Calculated properties

Compound, System, Method, Remark, Result
gaseous ScCl2(OtBu), name: (tert-butoxo)dichloroscandium, CCSD(T)//ωB97X-D3(BJ), not checked against measurements, IP_vert 10.59 eV; adiabatic ionization potential 9.76 eV; VEA 0.91 eV; adiabatic electron affinity EA_ad 1.11 eV; anion VDE 1.37 eV
gaseous CuCp(N2), name: (cyclopentadienyl)(dinitrogen)copper, CCSD(T)//ωB97X-D3(BJ), not checked against measurements, IP_vert 7.83 eV
gaseous PMe2(OiPr), name: isopropoxydimethylphosphine, r²SCAN-D4//ωB97X-D3(BJ), not checked against measurements, IP_vert 8.20 eV; adiabatic ionization potential 7.27 eV
gaseous SbH2(NEt2), name: (diethylamido)dihydridoantimony, CCSD(T)//ωB97X-D3(BJ), not checked against measurements, IP_vert 8.11 eV
gaseous BH(tBu)2, name: bis(tert-butyl)borane, CCSD(T)//ωB97X-D3(BJ), -, IP_vert 9.67 eV; adiabatic ionization potential 8.93 eV
gaseous AsMe2(NEtMe), name: (ethylmethylamino)dimethylarsine, PBE0-D3(BJ)//ωB97X-D3(BJ), not checked against measurements, IP_vert 7.72 eV; adiabatic ionization potential 7.05 eV
gaseous W(CO)5(PMe3), name: pentacarbonyl(trimethylphosphine)tungsten, PBE0-D3(BJ)//ωB97X-D3(BJ), not checked against measurements, IP_vert 7.66 eV; adiabatic ionization potential 7.52 eV
gaseous InMe2(iPr-amd), "name: (N,N'-diisopropylacetamidinato)dimethylindium", ωB97M-V//ωB97X-D3(BJ), not checked against measurements, IP_vert 7.37 eV; adiabatic ionization potential 7.04 eV
gaseous La(NH2)(NMe2)2, name: amidobis(dimethylamido)lanthanum, PBE0-D3(BJ)//ωB97X-D3(BJ), not checked against measurements, IP_vert 6.80 eV; adiabatic ionization potential 6.51 eV; VEA 0.23 eV; adiabatic electron affinity EA_ad 0.32 eV; anion VDE 0.49 eV
gaseous SiCl3(hmds), name: (bis(trimethylsilyl)amino)trichlorosilane, ωB97M-V//ωB97X-D3(BJ), not checked against measurements, IP_vert 9.38 eV; adiabatic ionization potential 8.78 eV; adiabatic electron affinity EA_ad 0.37 eV; anion VDE 2.60 eV
gaseous Sc(NEtMe)2(OH), name: bis(ethylmethylamido)(hydroxo)scandium, B2GP-PLYP-D3(BJ)//ωB97X-D3(BJ), not checked against measurements, IP_vert 7.60 eV; IE_ad (rearranged cation structure) 6.81 eV; adiabatic electron affinity EA_ad 0.22 eV; anion VDE 0.57 eV
gaseous SnH3(NEt2), name: (diethylamido)trihydridotin, CCSD(T)//ωB97X-D3(BJ), not checked against measurements, IP_vert 7.94 eV; adiabatic ionization potential 7.38 eV
gaseous Ru(acac)2(cod), "name: bis(acetylacetonato)(1,5-cyclooctadiene)ruthenium", B2GP-PLYP-D3(BJ)//ωB97X-D3(BJ), not checked against measurements, IP_vert 6.85 eV; adiabatic ionization potential 6.51 eV; adiabatic electron affinity EA_ad 0.87 eV; anion VDE 2.47 eV
gaseous AsH2(NiPr2), name: (diisopropylamino)arsine, B2GP-PLYP-D3(BJ)//ωB97X-D3(BJ), not checked against measurements, IP_vert 7.86 eV
gaseous PtO2, name: platinum dioxide, CCSD(T)//ωB97X-D3(BJ), "not checked against measurements; this method's vertical and adiabatic electronic energies are in an impossible order, so at least one is poor", IP_vert 11.96 eV
gaseous InCl3(NCMe), name: (acetonitrile)trichloroindium, CCSD(T)//ωB97X-D3(BJ), not checked against measurements, IP_vert 10.93 eV; adiabatic ionization potential 9.96 eV; adiabatic electron affinity for forming the anion as weakly bound fragments 1.96 eV; vertical detachment energy (VDE) of the anion as a loosely bound fragment complex 3.96 eV
gaseous CrO2(OH)(OtBu), name: (tert-butoxo)(hydroxo)dioxochromium, r²SCAN-D4//ωB97X-D3(BJ), not checked against measurements; the double hybrid and the other functionals disagree, IP_vert 10.10 eV; VEA 1.25 eV; adiabatic electron affinity EA_ad 2.24 eV; anion VDE 3.01 eV
gaseous Ge(hmds)(OH), name: (bis(trimethylsilyl)amido)(hydroxo)germanium, B2GP-PLYP-D3(BJ)//ωB97X-D3(BJ), not checked against measurements, IP_vert 8.91 eV; adiabatic ionization potential 8.12 eV; adiabatic electron affinity EA_ad 0.41 eV; anion VDE 1.01 eV
gaseous ScEt3, name: triethylscandium, ωB97M-V//ωB97X-D3(BJ), not checked against measurements, IP_vert 7.94 eV; adiabatic ionization potential 7.16 eV; adiabatic electron affinity including structural rearrangement of the anion 0.27 eV; vertical electron detachment energy of the rearranged anion 0.65 eV
gaseous Co(CF3)(CO)4, name: tetracarbonyl(trifluoromethyl)cobalt, ωB97M-V//ωB97X-D3(BJ), not checked against measurements; the double hybrid and the other functionals disagree, IP_vert 8.81 eV; adiabatic ionization potential 7.91 eV; VEA 0.31 eV; adiabatic electron affinity EA_ad 1.12 eV; anion VDE 2.18 eV
gaseous BMe2(dmae), name: (2-dimethylaminoethoxy)dimethylborane, ωB97M-V//ωB97X-D3(BJ), not checked against measurements, IP_vert 8.56 eV; first adiabatic ionization energy (cation fragmented but still loosely held together) 7.66 eV
gaseous Sn(GeH3)Cl3, name: trichloro(germyl)tin, CCSD(T)//ωB97X-D3(BJ), not checked against measurements, IP_vert 10.64 eV; adiabatic ionization potential 9.88 eV; VEA 0.60 eV; adiabatic electron affinity EA_ad 1.79 eV; anion VDE 3.36 eV
gaseous As(iPr)3, name: triisopropylarsine, B2GP-PLYP-D3(BJ)//ωB97X-D3(BJ), -, IP_vert 7.92 eV; adiabatic ionization potential 7.31 eV
gaseous SeH(OSiMe3), name: hydrido(trimethylsiloxo)selenium, PBE0-D3(BJ)//ωB97X-D3(BJ), not checked against measurements, IP_vert 8.72 eV; adiabatic ionization potential 8.11 eV; adiabatic electron affinity EA_ad 1.01 eV; anion VDE 2.84 eV